Computed values

Q: What does r²SCAN+rVV10 give for a substrate-free ultrathin HfO₂ film (polar orthorhombic Pmn21 parent phase, (011) orientation, 8 cation layers) (indexed using lattice constants 3.4 × 5.1 × 3.8 Å, uncoated, each face named for its polarity prior to relaxation) (remark: not checked against measurements; the film left that phase as it relaxed, and what it became depends on the search; the phase may yet survive in DFT; a lower form may have been missed)?
A: The mean cation Bader charge in cation layer 1 (counted from the polarization's positive face) is 2.63 e, the mean cation Bader charge in cation layer 2 (counted from the polarization's positive face) is 2.66 e, the mean cation Bader charge in cation layer 3 (counted from the polarization's positive face) is 2.66 e, the mean cation Bader charge in cation layer 4 (counted from the polarization's positive face) is 2.66 e, the mean cation Bader charge in cation layer 5 (counted from the polarization's positive face) is 2.66 e and the mean cation Bader charge in cation layer 6 (counted from the polarization's positive face) is 2.66 e.

Q: What does r²SCAN+rVV10 give for a freestanding (100)-oriented Hf₀.₅Zr₀.₅O₂ thin film 2 cation layers thick, cut from the ferroelectric orthorhombic Pca2_1 phase (polar axis: c, cation order: alternating Hf/Zr planes, in-plane lattice: relaxed, areas: as cut, adsorbates: none, face labels: by as-cut polarization) (remark: not checked against measurements; the film left that phase as it relaxed, and what it became depends on the search)?
A: The mean cation Bader charge in cation layer 1 (counted from the polarization's positive face) is 2.60 e and the mean cation Bader charge in cation layer 2 (counted from the polarization's positive face) is 2.60 e.

Task: estimate the r²SCAN+rVV10 result for a freestanding (111)-oriented ZrO₂ thin film 5 cation layers thick, cut from the ferroelectric orthorhombic Pca2_1 phase (polar axis ∥ c, double-sided H₂O adsorption at 3 per 46 Å² per face) (remark: not checked against measurements).
Answer: mean cation Bader charge in cation layer 1 (counted from the polarization's positive face) 2.68 e, mean cation Bader charge in cation layer 2 (counted from the polarization's positive face) 2.68 e, mean cation Bader charge in cation layer 3 (counted from the polarization's positive face) 2.68 e, mean cation Bader charge in cation layer 4 (counted from the polarization's positive face) 2.68 e and mean cation Bader charge in cation layer 5 (counted from the polarization's positive face) 2.69 e